First-principles data

Formula & Space group & Case & Functional & Energy of substitution [eV] \\
\hline
NbW$_{4}$CN$_{4}$ & P3m1 & arsenic replacing nitrogen (site 2 of 4), 1 of 16 replaced & PBEsol & 3.16 \\